Simulation summary

- Mo/Au(100), single adatom at a close-packed step: r²SCAN+rVV10 (remark: this method missed its lab check on barriers; the adatom is metastable, as it's lower once it enters or rearranges the surface) hopping activation energy along the base of the step 0.454 eV
- Au/V(110), single adatom at a close-packed step: RPBE (remark: the same calculation in r2SCAN+rVV10 missed its lab check on barriers) hopping activation energy along the base of the step 0.261 eV
- single Pt adatom at an A step (with a square microfacet) of Zn(0001): DFT-PBEsol (remark: the same calculation in r2SCAN+rVV10 missed its lab check on barriers; the adatom is metastable, as it's lower once it enters or rearranges the surface; probably depends on the cell's size) hopping activation energy along the base of the step 0.153 eV
- single Cu adatom at an A step (with a square microfacet) of Ti(0001): r²SCAN+rVV10 (remark: this method missed its lab check on barriers) hopping activation energy along the base of the step 0.323 eV, E_hop for descent over the step (from the upper edge) 0.745 eV, exchange barrier for interlayer transport down the step, measured from the upper-edge site 0.232 eV